Computed values

With optB88-vdW//r2SCAN+rVV10, we obtain for the reaction O-H* + Hf(MeCp)2Me2 → O-Hf(MeCp)2Me* + CH4 (Hf(MeCp)2Me2 = dimethylbis(methylcyclopentadienyl)hafnium) at a full inhibitor layer of aniline (bound by aniline + OH* → C6H6N* + H2O; 4.2 per nm²) on amorphous HfO2 with 6.7 OH/nm² (1.19 nm² cell) (remark: not checked against measurements; from a constrained structure, not a true saddle; one patch of a glass that a learned potential made) an E_TS relative to the separated reactants of 4.19 eV and a TS energy on the inhibited surface relative to that on the uninhibited surface, each at its best site of 4.78 eV.

With r2SCAN+rVV10, we obtain for wurtzite Al0.67Sc0.33N with Y on 16.7% of the cation sites ((0001) film at 0% biaxial strain, one quasi-random Al24Sc16Y8N48 cell) (remark: not checked against measurements) a lattice constant a of 3.404 angstrom and a c-axis lattice parameter of 5.007 angstrom.